crystal, symmetry, functional, resistivity times mean free path along worst axis [×10⁻¹⁶ Ω m²]
Sm2AlGe3, Pnma, r²SCAN, 57.7
Ni5Ga3Si2, Cmcm, r²SCAN, 21.8
CaPdGaGe2, I-4m2, r²SCAN, 22.6
Nb2InC, R-3m, r²SCAN, 14.0